{"formula": "a-InGaZnO₄ at a low density of 4.75 g/cm³", "case": "O atom (bonded to 1 In, 1 Ga and 2 Zn at 1.94 to 2.18 Å), defect-free, quenched sample 8", "xc": "r2SCAN with semicore states", "remark": "such values missed their lab check; a learned potential made the glass", "NQCC C_Q for ¹⁷O [MHz]": -4.75}